DFT results

The Sn$_{\mathrm{Si}}$-Fe$_{\mathrm{i}}$ complex in Si (charge +1, spin 3/2, about C2v symmetry, nucleus: Si with 4 Si at 2.34 to 2.41 Å and 1 Fe at 2.77 Å, 2.77 Å from the atom with the most spin, mean of 4 alike) was studied in DD-PBE0 on HSE06 geometries, where its N↑ − N↓ in the atom's Voronoi cell equals -0.003 electrons.
An O atom (bonded to 2 In and 1 Ga; 3.71 Å from the defect) at interstitial H (charge +1; as a hydroxyl; nearest metals Zn at 2.2 Å, Ga at 2.4 Å, Zn at 2.6 Å, Zn at 2.7 Å and In at 2.7 Å) in amorphous InGaZnO4 (cooled at 270 K/ps) was studied in DFT (r2SCAN) (remark: not checked against measurements; a learned potential made the glass; without the cell's charged background, about 0.2 eV higher per unit of positive charge; with the core hole its sign may differ), where its initial-state ΔBE(O 1s) vs. the O mean in the defect-free film equals 0.45 eV and its O 1s binding energy shift in the initial-state approximation, relative to the same atom without the defect equals 0.15 eV.
Bi on In's site in bixbyite In2O3 [Ia-3] (charge +2, on the In site with 6 O at 2.18 Å, atom: O with 1 Bi at 2.12 Å and 3 In at 2.20 to 2.30 Å, 2.1 Å from the defect) was studied in DFT (r2SCAN), where its ground-state Bader charge of O equals -1.21 e and its change in O Bader charge relative to the perfect crystal equals 0.08 e.
Within LAK ΔSCF on r²SCAN geometries, an O atom (neighbours Ga at 1.79 Å (which has 4 O), Zn at 1.89 Å (4 O), Zn at 1.97 Å (5 O)) in amorphous 1:3:6 indium-gallium-zinc oxide (pristine, quenched model 2) (remark: not checked against measurements; a learned potential made the glass) is found to have an O 1s core-level binding energy shift relative to the O average in the defect-free film of -0.09 eV.
an isolated pair of neutral B and Rh atoms (lowest electronic state found, spin-unrestricted) was studied in scalar-relativistic CCSD(T) (remark: unlike r2SCAN's), where its net unpaired electron count at an internuclear distance of 0.2 Å equals 0.00 and its net unpaired electron count at an internuclear distance of 0.8 Å equals 2.
Within PBEsol + Boltzmann transport with a constant mean free path, cubic Li$_{2}$AuTl [No. 216] (at the r2SCAN equilibrium geometry) (remark: the same calculation in r2SCAN missed its lab check; the lattice has imaginary phonons at 295 K in one or more functionals) is found to have an apparent charge-carrier density from the modulus of the mean Hall constant at 295 K of 10.5 ×10²² cm⁻³ and a Hall mobility μ$_{H}$ at 295 K per nanometer of mean free path of 0.560 cm²/Vs.
the gas-phase abstraction reaction of AlCl₃ with SiH₃ to give AlCl₂ and SiH₃Cl was studied in ωB97X-D3(BJ), where its r(Al–Cl) of the reacting bond in the first reactant equals 2.07 Å, its Mayer bond order of the first reactant's reacting aluminum–chlorine bond equals 1.27 and its Hirshfeld partial charge on the Al atom of the first reactant equals 0.54 e.
silicon–chlorine bond cleavage by H$_{3}$PO$_{4}$ in aqueous media on a halogen-etched silicon surface modeled as a Si(SiH$_{3}$)$_{3}$–Cl cluster (1 M etchant, 3 more waters treated explicitly, associative channel) was studied in ωB97M-V/C-PCM//B3LYP-D4 (remark: this method missed its lab check), where its Gibbs free energy of association of the separated reactants into the reactant complex at 25 °C equals 23.5 kJ mol⁻¹, its relative Gibbs energy of TS1 (Si-O formation, 25 °C, separated reactants taken as zero) equals 24.5 kJ mol⁻¹, its ΔG$_{IM}$ relative to the sum of the isolated reactants (adduct intermediate, T = 25 °C) equals 11.9 kJ mol⁻¹ and its ΔG of the product complex vs. separated reactants (25 °C) equals 24.1 kJ mol⁻¹.
HfCl4 adsorbed on a full inhibitor layer of acetylacetone (enol) (bound by Hacac + OH* → C5H7O2* + H2O; 3.1 per nm²) on amorphous Ta2O5 with 4.7 OH per nm² (1.27 nm² cell, gas at 10 Pa) was studied in transition-state theory on r²SCAN+rVV10 (remark: not checked against measurements; one patch of a glass that a learned potential made; the slab has a lower form; with estimated vibrations), where its base-10 logarithm of the equilibrium fractional coverage of the intact adsorbate at 250 °C, without reactions equals 0.0.
Within transition-state theory on HSE06-D3(BJ)//r²SCAN+rVV10, the reaction O-H* + Ru(tmm)(CO)3 → O-Ru(CO)3(tmm·H)* (Ru(tmm)(CO)3 = tricarbonyl(trimethylenemethane)ruthenium) at a full inhibitor layer of trimethoxy(phenyl)silane (bound by SiPh(OMe)3 + H* → SiC8H11O2* + CH4O; 2.1 per nm²) on amorphous SiO$_{2}$ with 4.1 OH per 100 Å² of surface (lateral cell area 1.45 nm², under 10 Pa of gas) (remark: not checked against measurements; one patch of a glass that a learned potential made; the slab has a lower form; with estimated vibrations) is found to have an activation energy of the reaction from the adsorbed state, from the local Arrhenius slope at 250 °C of 1.74 eV, a log10 of the surface reaction rate constant relative to the adsorbed state, k in s⁻¹, T = 250 °C of -4.9, a log10 of the reverse rate constant in s⁻¹ at 250 °C of 4.6 and a log10 of the forward turnover frequency in s⁻¹ at 250 °C, neglecting the reverse reaction of -12.7.
Interstitial Ni in 4H-SiC [P63mc] (4H polytype, charge +1, spin 1/2, about Cs symmetry, nucleus: Ni with 4 C at 1.90 to 2.07 Å and 6 Si at 2.22 to 2.37 Å, part of the defect and with the most spin) was studied in hybrid DFT (HSE06), where its N↑ − N↓ in the atom's Voronoi cell equals 0.642 electrons, its s-projected spin magnetization within the atom's PAW sphere equals 0.003 electrons, its PAW-sphere p spin population of the atom equals 0.005 electrons and its integrated d spin density inside the atomic PAW sphere equals 0.630 electrons.
Within rev-vdW-DF2, the reaction Ta(HF)NF* → TaNF* + HF* on N-terminated ε-TaN(10-11) (remark: this method missed its lab check; freeing the products takes more than this barrier; a reactant or product has no intact minimum) is found to have an activation energy from the adsorbed reactant of 0.33 eV.